Simulation summary

Formula & Symmetry & System & Method & Remark & Result \\
\hline
Co2Pd3Ni(11-20) & No. 156 & slab thickness = 7.9 Å & GGA-PBEsol & - & E_surf 2.11 J m⁻² \\
La3LuO6 & No. 6 & S_{O} center (site 1 of 6), 1 of 18 replaced & SevenNet-l3i5 (machine-learned potential) & - & ΔE_sub 2.50 eV \\
RbYIn2I6 & No. 146 & Va_{I}^0 center (2-fold site), 30-atom host supercell & r²SCAN & - & mean radial displacement of the defect's first coordination shell (positive outward) 0.654 Å; maximum host-atom displacement 2.490 Å \\
MgAg8In2(100) & No. 12 & slab thickness = 21.5 Å & vdW-DF-C09 & doubtful: it includes the strain energy of another functional's geometry & E_surf 1.20 J m⁻² \\
strontium selenate(100) & No. 63 & slab thickness = 11.2 Å & HSE & - & average distance from each atom to its closest neighbor 1.783 Å; z_max − z_min of the slab's atomic positions 10.03 Å; shortest nearest-neighbor distance 1.619 Å \\
CaPt4Si2 & No. 136 & - & OFR2 & - & average DOS within approximately ±0.4 eV of the Fermi level 0.421 states/eV per atom \\
SrPtH4 & No. 71 & Cu_{i}^0 center, 36-atom host supercell & AM05 & doubtful & net spin magnetization integrated over the cell 0.006 μB; highest spin moment of any atom 0.001 μB \\
Nb3Te2Se4 & No. 1 & - & vdW-DF3-opt2 & doubtful: it includes the strain energy of another functional's geometry & formation energy -0.72 eV/atom \\
ordered Ba0.5Sr0.5PtGa(11-20) & No. 164 & slab thickness = 4.4 Å & GGA-PBEsol & doubtful & average DOS within approximately ±0.2 eV of the Fermi level 0.346 states/eV per atom \\
Ga2AlAs3 & No. 157 & - & PET-MAD-S 1.6 (machine-learned potential) & - & compression modulus 67 GPa \\
ordered Mg0.375Cd0.125Zn0.5S & No. 156 & Ag_{Mg} center (site 1 of 3), 1 of 9 replaced & GGA-PBEsol & - & ΔE_sub 3.67 eV \\
Hf2TaAu & No. 123 & - & r²SCAN & - & average DOS within approximately ±0.2 eV of the Fermi level 0.787 states/eV per atom; mean carrier speed at the Fermi energy 4.230 10⁵ m/s \\